DFT results

DFT-PBEsol gives a foreign Mn atom on the (0001) crystal face of Ru (space group P6$_3$/mmc) (unreconstructed vicinal (01-19) surface, close-packed A-type step (square microfacet), alternating A and B steps, average terrace width 10.5 Å, one Mn per 8.1 Å of step length, Mn adatom at an fcc hollow site on the terrace) a Mn magnetic moment of 3.9 Bohr magnetons.
RPBE//r2SCAN+rVV10 gives the reaction C2H2(g) → C2H2* (addition to dangling bonds; one C atom bonds to each site) at two top atoms that face each other across a trough (bare Si and bare Si) on otherwise H-covered Si(110) (1.25 nm² cell) (remark: r2SCAN+rVV10 missed its lab check on barriers; its electronic state is in doubt) an E$_a$ (relative to the adsorbed state) of 0.13 eV and a maximum uphill energy along the reaction pathway, from any state to any later one of 0.21 eV.
HSE06 on r2SCAN geometries predicts that an O atom (bonded to 4 Ga at 1.87 to 2.11 Å) in amorphous Ga-Zn oxide (Ga:Zn = 5:1) (defect-free, quenched sample 5) (remark: such values missed their lab check; a learned potential made the glass) has a ¹⁷O quadrupole coupling constant (C_Q) of 2.75 MHz.
r2SCAN on HSE06 geometries gives La on Zr's site next to N on O's site in ZrSiO4 (space group I41/amd) (charge 0, spin 1, about Cs symmetry, nucleus: O with 1 Si at 1.60 Å and 2 Zr at 2.14 to 2.27 Å, 2.69 Å from the atom with the most spin, mean of 2 alike) (remark: the ground state is unsure; the sign means little, as η is near 1) a ¹⁷O C$_Q$ of 2.13 MHz.
DFT (LDA) predicts that ZrO$_2$:Ga (Pca2₁, 6.25% cation-site substitution, 1.56% of O sites vacant for charge balance) (polar-phase (001) in-plane lattice, ε$_∥$ = 0%, this phase in its lowest-energy epitaxial orientation, single quasirandom Zr$_{30}$Ga$_2$O$_{63}$ supercell) (remark: not checked against measurements) has a ΔE vs. polar Pca21 film of 0.0 meV per formula unit.
r2SCAN ΔSCF on r2SCAN+rVV10 geometries gives a surface In atom (bonded to 5 O, and to F of the adsorbate; 1.4 Å below the adsorbate-free surface's top heavy atom; one of 2 alike) beside reacted MoF6 (split into F5MoO (with O from the slab, on In) and F (on In)) on hydroxylated bixbyite In2O3(111), with 3.4 bridging OH per nm² (coverage 0.56 per nm²) (remark: its lab check passed, but had no case like this; other products may be lower) an In 3d5/2 BE shift from the substrate signal of 0.54 eV, an In 3d5/2 XPS shift due to initial-state effects, measured from the substrate's own peak of 0.37 eV and a final-state relaxation term in BE(In 3d5/2) − BE(substrate In 3d5/2) of 0.17 eV.
PBEsol on r2SCAN+rVV10 geometries gives a shorted capacitor of polar (Pca21) HfO2 (001) between W(110) electrodes (8 cation planes thick, bcc W strained to fit the film, abrupt single-domain model, polarization counted from cubic fluorite, with 1 O added for each outermost cation at its top interface, polarized toward the top interface) (remark: not checked against measurements) an out-of-plane electric field in the film (negative when opposite to the polarization) of 0.1 MV/cm.
DFT-r2SCAN gives a Zn atom (bonded to 5 O; 3.15 Å from the defect) at an O vacancy holding one H (charge -1; as H on metal; the missing O was bonded to 3 In and 1 Zn; nearest metals In at 2.0 Å, In at 2.0 Å, Zn at 2.3 Å, In at 2.7 Å and Zn at 3.2 Å) in amorphous 4:2:3 indium-gallium-zinc oxide (remark: not checked against measurements; a learned potential made the glass; it may ionize in a larger cell; metals trap two of the electrons, and in HSE06 such forms are almost never as stable as charge +1; without the cell's charged background, about 0.2 eV higher per unit of positive charge; with the core hole its sign may differ) an initial-state Zn 1s core-level binding energy shift relative to the Zn average in the defect-free film of -0.31 eV and an initial-state contribution to the Zn 1s binding energy shift, referenced to the same atom with no defect present of -0.02 eV.